DFT results

- tetragonal Mo4 Pt1 Ta5 (space group P4/mmm), (1 1 0) surface plane, 6.8 Å thick film: DFT-PBEsol (remark: doubtful) DOS within ~0.2 eV of E_F 0.963 states/eV per atom